{"compound": "NbRuGe", "space_group": "Ima2", "method": "r2SCAN meta-GGA", "closest Ru–Ge contact distance [Å]": 2.50, "closest Nb–Ge contact distance [Å]": 2.64}
{"compound": "Ba2 Ge1 N1", "space_group": "Pnma", "method": "r²SCAN+rVV10", "C11 [GPa]": 45.8, "C12 [GPa]": 20.8, "C13 [GPa]": 29.4, "C22 [GPa]": 96.3, "C23 [GPa]": 20.8, "C33 [GPa]": 85.5}